DFT results

BaGeP2O8 (C2/m), temperature: 300 | Boltzmann equation in PET-MAD, on a structure that the potential relaxed and DFT didn't | direction-averaged lattice thermal conductivity at 300 K from the phonon BTE with a machine-learning interatomic potential: 3.47 W/m·K | κ$_{ph}$ at 300 K along the most thermally conductive direction, from the BTE using a machine learning potential (MLP): 4.82 W/m·K | lattice thermal conductivity along the least conductive direction at 300 K (BTE, machine-learned potential): 2.43 W/m·K | highest-to-lowest directional ratio of lattice thermal conductivity κ$_l$ at 300 K obtained by solving the BTE with a machine learning potential (MLP): 1.99 | isotopically pure mean κ$_L$ at 300 K (MLIP, BTE): 3.49 W/m·K | mean relative phonon linewidth at 300 K (BTE, machine-learning potential): 2.3 %
tetragonal KAuSe$_2$ (#127) | HSE06 | computed E$_g$^dir: 1.90 eV
RaAg2Tl (Cmcm) | PET-MAD, harmonic, on a structure that the potential relaxed and DFT didn't | lowest Γ-point optical phonon frequency from a machine-learned potential (negative if imaginary): -25 1/cm | ML-potential frequency of the top Gamma-point phonon excluding the LO shift: 131 1/cm | lowest cell-doubling zone-boundary phonon frequency (MLIP, imaginary modes shown as negative): -27 1/cm | largest imaginary phonon frequency from a machine-learning potential (given as negative, 0 if none): -27 1/cm | phonon ω$_{max}$ (MLIP): 131 1/cm
K2(HTeO3)2·H2O (P21) | r2SCAN+rVV10 | total magnetic moment per atom: 0.00 μB/atom
tetragonal Pd$_4$PtAlI$_2$ (#139) | r2SCAN+rVV10 | total magnetic moment per atom: 0.00 μB/atom
trigonal LiMoN$_2$H (#156) | HSE06 | computed E$_g$^dir: 1.13 eV
orthorhombic K$_2$AuBi (#63) | r2SCAN+rVV10 | highest hole effective mass in any crystal direction: 2.13 m₀ | separation ΔE between the top valence band and the next lower band at the hole band edge: 0.68 eV | minimum CB to CB+1 separation ΔE$_{min}$ around the CBM: 0.17 eV | smallest separation ΔE$_{min}$ to the next band for near-edge hole states: 0.45 eV | mean effective mass m* of the heavier charge carrier: 1.47 m₀ | contrast in directionality between electrons and holes: 4.0
orthorhombic sodium tetrafluoroborate (#31) | r2SCAN | electronic contribution to the dielectric constant: 1.74 | minimum optical phonon frequency at q = 0: 65 1/cm | highest optical phonon frequency for q → 0 including the nonanalytic term: 1189 1/cm